DFT results

## Zr3PtS4Se2Te2 in P1, #1
HSE06+D3(BJ) results
volume per atom: 22.8 A^3/atom